Calculated properties

| Formula | System | Theory | Remark | Binding energy of F relative to interstitial F at 4.1 Å into the amorphous HfO2, positive for bound, EF at the a-InGaZn4O7 VBM [eV] | F binding energy relative to interstitial F 4.1 Å into a-HfO2, positive if bound, EF at midgap of a-InGaZn4O7 [eV] | Binding energy of F relative to interstitial F at 4.1 Å into the amorphous HfO2, positive for bound, EF at the a-InGaZn4O7 CBM [eV] |
|---|---|---|---|---|---|---|
| an O vacancy with added F near the interface of amorphous HfO2 on amorphous InGaZn4O7 | 0.2 Å into the amorphous HfO2 from interface 1 | HSE06 | one site in one model; the defect moves or rebonds away from this site; a lower structure may be missing; not checked against measurements | -3.73 | -1.26 | -0.74 |